First-principles data

[rev-vdW-DF2] pristine Mo(110), band of the C-H stretch of CH3 bonded to N (the higher in wavenumber of 2 such; 2 modes per cell) at the reacting site before the step NMe2* → NMe* + CH3* (earlier: NMe2 is adsorbed alone), cell area 1.1 nm² (remark: not checked against measurements): IR intensity per cell with the field normal to the surface = 60 km/mol